Calculated properties

crystal  space group  method  calculated band gap [eV]
BaB₂S₄  Cc  r²SCAN  3.14